First-principles data

transition state of the gas-phase protolysis Rh(C2H4)2(acac) + PH3 → Rh(C2H4)2(PH2) + Hacac, singlet path; Hacac: acetylacetone (enol), acac: acetylacetonate by ωB97X-D3(BJ) => H-O distance (forming bond) 1.26 Å, H-O Mayer bond order (forming bond) 0.38
lone chromium (Cr) atom on free-standing pristine monolayer 1H-MoS₂, lattice stretched 6% in both in-plane directions, where it lands by r2SCAN+rVV10 => Bader charge of Cr 0.98 e, shortest Cr-S distance 2.39 Å, shortest Cr-Mo distance 2.81 Å
bixbyite yttrium oxide, H-N pair (Hᵢ–N(O)), charge -1, spin 1/2, about C1 symmetry, nucleus: O with 4 Y at 2.22 to 2.29 Å, 2.25 Å from the atom with the most spin by hybrid DFT (HSE06) (remark: this charge is never the stable one) => principal ¹⁷O hyperfine value (smallest in size) -10.4 MHz, principal ¹⁷O hyperfine value (middle in size) -10.8 MHz, principal ¹⁷O hyperfine value (largest in size) -20.6 MHz, core-polarization part of the isotropic ¹⁷O hyperfine coupling 2.02 MHz
gas-phase oxidative addition Rh(EtCp)(CO) + CH3OH → RhH(CH3O)(EtCp)(CO) by transition-state theory with Eckart tunneling on PW6B95-D3(BJ)//ωB97X-D3(BJ) (remark: the same calculation in ωB97M-V missed its lab check on rates; may be far slower at low pressure) => log10 of the rate constant in cm³ molecule⁻¹ s⁻¹ (100 °C, high-pressure limit) -16.9, log10 of the rate constant in cm³ molecule⁻¹ s⁻¹ (200 °C, high-pressure limit) -16.6, log10 of the rate constant in cm³ molecule⁻¹ s⁻¹ (300 °C, high-pressure limit) -16.4, log10 of the rate constant in cm³ molecule⁻¹ s⁻¹ (400 °C, high-pressure limit) -16.2
a-SiCN:H with 21 at.% H (modeled as Si₄₆N₃₂C₂₆H₂₈), reaction Si-H + HBr → Si-Br + H2 of one molecule with one Si-H bond, at one 1.49 Å bond picked for a low product, with the attacked Si bonded to 1 H, 2 N and 1 C, and the leaving H to 1 Si by transition-state theory on r2SCAN+rVV10 (remark: not checked against measurements; the glass is a bond-switching model; this glass's gap and easiest reactions may be those of defects; may be several orders of magnitude too high; no tunnelling or back reaction) => log10 of the rate constant in s⁻¹ (once the molecule is beside the bond, 25 °C) -6.9, log10 of the rate per bond in s⁻¹ (in equilibrium with the gas at 1 bar, 25 °C) -13.2
N-decorated V_O near the interface between amorphous HfO₂ and monolayer WS₂, 1.1 Å into the amorphous HfO2 from interface 1 by HSE06+D3(BJ) (remark: one site in one model; the defect moves or rebonds away from this site) => net spin moment (charge state +3) 0.00 μB, length of the N atom's shortest bond, to O (charge state +3) 1.430 Å, intrinsic atomic orbital (IAO) charge of the N atom (charge state +3) -0.14 e
Ge (Fd-3m) with V on 1.56% of the Ge sites (6.8×10²⁰ cm⁻³), periodic array of neutral dopants, at the undoped r2SCAN lattice, no spin-orbit coupling, conduction band edge taken at L by DFT (r2SCAN) (remark: the same calculation in HSE06 missed its lab check) => rise of the absorption edge (undoped host with as many holes in jellium) 0.634 eV, optical effective mass (undoped host with as many holes in jellium) 0.288 m_e, unscreened plasma energy (undoped host with as many holes in jellium) 1.81 eV
amorphous InGaZnO₄ cooled from the melt at 3 K/ps, O atom (bonded to 1 Ga and 2 Zn; to 1 Ga and 3 Zn without the defect; 2.63 Å from the defect) at an O vacancy with one H 3.4 Å away (charge -1; as H on metal; the missing O was bonded to 2 Ga and 2 Zn; the metals nearest to the vacant site are Zn at 1.3 Å, Zn at 1.6 Å, Ga at 2.3 Å, In at 2.8 Å and Ga at 3.2 Å) by DFT (r2SCAN) (remark: such values missed their lab check; a learned potential made the glass; it may ionize in a larger cell; metals trap two of the electrons, and in HSE06 such forms are almost never as stable as charge +1) => quadrupole coupling C_Q of ¹⁷O -3.17 MHz, field-gradient asymmetry η 0.74
elementary step *CH₃CH₂I → *CH₃CHI + *H on Rh(111) in the presence of 1.9 adsorbed MeCp per nm², 1.57 nm² cell by optB88-vdW//rev-vdW-DF2 (remark: not checked against measurements; an adsorbed state may be short-lived) => reaction energy (each species adsorbed separately) 0.67 eV
pristine Cu(100), surface Cu atom (bonded to 8 Cu, and to C of the adsorbate; 0.1 Å above the adsorbate-free surface's top heavy atom; one of 2 alike) beside reacted MgCp2 (split into C5H5Mg (on Cu) and C5H5 (on Cu)), coverage 0.99 per nm² by PBEsol ΔSCF on r2SCAN+rVV10 geometries (remark: its lab check passed, but had no case like this; other products may be lower) => core-level Cu 2p3/2 binding energy (from the Fermi level, calibrated to one measured line) 932.65 eV, core-level Cu 2p3/2 binding-energy shift (relative to the substrate's own line) -0.16 eV
Si₂N₂O glass, reaction Si-N + HCl → Si-Cl + H-N of one molecule with one Si-N bond, at one 1.73 Å bond picked for a low transition state, with the attacked Si bonded to 1 O and 3 N, and the leaving N to 3 Si at angles of 93° and 156° to the bond, at the transition state by r2SCAN+rVV10 (remark: a learned potential made the glass; the attacked bond doesn't fully break; a higher saddle may lie on the way) => distance from the attacked Si to the leaving N 1.90 Å, distance from the attacked Si to the molecule's Cl 2.78 Å, distance from the molecule's Cl to the transferred H 1.73 Å, distance from the leaving N to the transferred H 1.12 Å
CH2 adsorbed on Ru/Si-terminated CsCl-type RuSi(110) precovered with 8.2 CH3 per nm², 0.97 nm² cell by rev-vdW-DF2 (remark: the surface itself rearranges) => shortest bond from adsorbate C to surface Si 1.84 Å, shortest bond from adsorbate C to surface Ru 2.15 Å, shortest bond from adsorbate H to surface Ru 1.94 Å, longest C-H bond length within the adsorbate 1.16 Å
a-InZnO (In:Zn = 5:1), Zn atom (neighbours O at 1.90, 1.97, 2.10 and 2.16 Å; nearest metal Zn at 2.74 Å; 2.33 Å from the defect) at an O vacancy (charge +2; the missing O was bonded to 2 In and 1 Zn; nearest metals Zn at 2.3 Å, In at 2.5 Å, In at 2.9 Å, Zn at 3.2 Å and In at 3.2 Å) by DFT (r2SCAN) (remark: such values missed their lab check; a learned potential made the glass) => quadrupole coupling C_Q of ⁶⁷Zn 40.3 MHz, field-gradient asymmetry η 0.73
polar orthorhombic ZrO₂ (space group Pca2_1) with 3.12% of the cations replaced by Sr and 3.12% by Mo, stress-free, one quasi-random Zr30SrMoO64 cell, uniform polarization reversal with oxygen crossing the cation planes, through Pbcm by DFT (LDA) (remark: the same calculation in r2SCAN+rVV10 missed its lab check; real films switch at far lower fields) => intrinsic coercive field from the path's steepest slope (forward) 14.5 MV/cm, intrinsic coercive field from the path's steepest slope (backward) 15.9 MV/cm
CHCF* on Ir(100) by detailed balance with unit sticking on RPBE//rev-vdW-DF2 (remark: the same calculation in rev-vdW-DF2 missed its lab check on binding energies) => log10 of the desorption rate constant in s⁻¹ (200 °C) -20.7, log10 of the desorption rate constant in s⁻¹ (300 °C) -14.0, log10 of the desorption rate constant in s⁻¹ (400 °C) -9.3
HfZrO4 (Pc), N on O's site next to Ti on Hf's site, polar orthorhombic phase, Hf and Zr in alternate (001) planes, charge 0, spin 1/2, on the O site with 2 Hf and 1 Zr at a mean 2.11 Å, about C1 symmetry, nucleus: O with 2 Hf at 2.03 to 2.16 Å and 1 Zr at 2.16 Å, 2.69 Å from the atom with the most spin by hybrid DFT (HSE06) (remark: this charge is never the stable one) => isotropic ¹⁷O hyperfine coupling a -12.6 MHz, axial ¹⁷O hyperfine coupling b (A∥ = a + 2b) -6.50 MHz, quadrupole coupling eQVzz/h of ¹⁷O 1.71 MHz, field-gradient asymmetry η 0.45, net spin on the atom (in its Voronoi cell) 0.037 electrons, net s spin on the atom (in its PAW sphere) 0.002 electrons